Simulation summary

| Compound | Symmetry | Case | Theory | Computed band gap [eV] |
|---|---|---|---|---|
| GaAl2Se3 | P-31m | - | r²SCAN+rVV10 | 1.54 |
| Ge3Nb8SiTe16 | P-1 | - | hybrid DFT (HSE06) | 0.22 |
| Sc16Ni3Pd5 | R3m | - | DFT (r2SCAN) | 0.00 |
| Rb2MgS3 | P-1 | - | r²SCAN+rVV10 | 2.56 |
| CdBeTe₂ | No. 122 | - | DFT (r2SCAN) | 2.32 |
| Ag₃₂IrO₁₆N₁₅S₈ | No. 1 | - | r²SCANh | 1.77 |
| CaLuSi₂ | No. 59 | - | DFT (r2SCAN) | 0.00 |
| TiV₂Tc₂ | No. 123 | - | DFT (r2SCAN) | 0.00 |
| Al₂(NH)(NH₂)N | No. 4 | - | hybrid DFT (HSE06) | 4.88 |
| C2SF6 | Cm | no spin | r²SCAN+rVV10 | 5.29 |
| H₈Si₉C₄O₁₅F₆ | No. 1 | - | DFT (r2SCAN) | 4.59 |
| MgBeTe₂ | No. 29 | - | r²SCAN+rVV10 | 2.73 |
| Ca₁₅OsO₁₆ | No. 229 | - | hybrid DFT (HSE06) | 3.52 |
| Ni₄GaSb₃ | No. 25 | - | DFT (r2SCAN) | 0.00 |
| LaTh₂Ni | No. 62 | - | r²SCAN+rVV10 | 0.00 |
| Mg₃(BO₃)₂ | No. 58 | - | hybrid DFT (HSE06) | 7.26 |